| formula | symmetry | method | theoretical smallest direct gap [eV] |
|---|---|---|---|
| RuNbLiGe | F-43m, No. 216 | r2SCANh | 2.004 |